crystal & system & functional & remark & biaxial strain sensitivity of the activation energy for migration, (110) plane, tension positive, signed minimum over orientations [meV/%] & dE_m/dε for in-plane biaxial strain, (110) plane (ε > 0 in tension, max. over orientations) [meV/%] & minimum strain derivative of the migration barrier over orientations, uniaxial stress along [100] (tensile strain positive) [meV/%] & (∂Em/∂ε)_max over orientations, uniaxial stress along [100], tension positive [meV/%] \\
\hline
bcc Nb & F hopping between interstitial positions, path: the lowest for long-range travel & DFT (PBEsol) & this method makes the host too soft in shear; an unconfirmed saddle; this method missed its lab check & -19 & 10 & -16 & 14 \\